First-principles data

1. Ir2Si (space group Pnma): r2SCAN meta-GGA plasma frequency ω<sub>p</sub> 3.18 eV, rms band velocity at the Fermi level 3.45 ×10⁵ m/s, ρλ 17.8 ×10⁻¹⁶ Ω m², minimum unscreened plasma frequency 2.72 eV, largest intraband plasma frequency 3.43 eV, ρλ along the most favorable axis 15.4 ×10⁻¹⁶ Ω m²
2. lutetium nickel germanide (LuNi<sub>2</sub>Ge<sub>2</sub>) (space group I4/mmm): r2SCAN meta-GGA ε″ (interband, 3 eV) 10, ε″ (interband, 5 eV) 8.3
3. Y-Mg-Cu compound YMg<sub>2</sub>Cu<sub>4</sub> (space group I4/mmm): r2SCAN meta-GGA orbital-resolved DOS at E<sub>F</sub> for Y 4d (eV⁻¹ per Y atom) 1.20, orbital-resolved DOS at E<sub>F</sub> for Cu 3d (eV⁻¹ per Cu atom) 0.085
4. VRh5Ir6 (space group Immm): r2SCAN meta-GGA orbital-resolved DOS at E<sub>F</sub> for V 3d (eV⁻¹ per V atom) 0.88, orbital-resolved DOS at E<sub>F</sub> for Rh 4d (eV⁻¹ per Rh atom) 0.97, orbital-resolved DOS at E<sub>F</sub> for Ir 5d (eV⁻¹ per Ir atom) 0.85
5. lanthanum aluminum germanide (La<sub>3</sub>AlGe) (space group C2/m): r2SCAN meta-GGA 4s-projected electron count per Ge site in the occupied bands 1.4, occupied Ge 4s band centre relative to E<sub>F</sub> -7.78 eV, 4p-projected electron count per Ge site in the occupied bands 2.9, occupied Ge 4p band centre relative to E<sub>F</sub> -1.62 eV
6. Er<sub>5</sub>Si<sub>3</sub>C (space group P6<sub>3</sub>/mcm): r2SCAN meta-GGA 5d-projected electron count per Er site in the occupied bands 2.0, 3p-projected electron count per Si site in the occupied bands 3.1, occupied Si 3p band centre relative to E<sub>F</sub> -1.89 eV, 2p-projected electron count per C site in the occupied bands 3.2, occupied C 2p band centre relative to E<sub>F</sub> -1.78 eV
7. manganese titanium tin oxide (Mn<sub>3</sub>Ti<sub>3</sub>Sn<sub>2</sub>O<sub>16</sub>) (space group Cm): r²SCAN+U shear modulus G 65.9 GPa, modulus of elasticity in tension 171 GPa, Poisson's ratio ν 0.29, mass density 4.83 g/cm³, bulk modulus −V(∂P/∂V) 136 GPa, universal anisotropy index A^U 0.49
8. Cs2NaBiCl6 (space group R-3): r²SCAN+rVV10 shifted to the HSE06 gap long-wavelength index of refraction 1.81, high-frequency dielectric constant ε<sub>∞</sub> 3.26, index of refraction at 589 nm 1.85, long-wavelength Δn 0.002, birefringence at 589 nm 0.002, V<sub>d</sub> 26